Calculated properties

- C [#227], uniaxial tension along [111] superimposed on a constant hydrostatic pressure of 8 GPa, other stress components relaxed, stress and strain relative to the hydrostatic state: DFT-r2SCAN interatomic distance for the most elongated C–C neighbor pair under 0% tensile strain 1.532 Å, interatomic distance for the most elongated C–C neighbor pair under 1% tensile strain 1.547 Å, interatomic distance for the most elongated C–C neighbor pair under 2.5% tensile strain 1.570 Å, interatomic distance for the most elongated C–C neighbor pair under 5% tensile strain 1.612 Å, interatomic distance for the most elongated C–C neighbor pair under 7.5% tensile strain 1.658 Å, interatomic distance for the most elongated C–C neighbor pair under 10% tensile strain 1.711 Å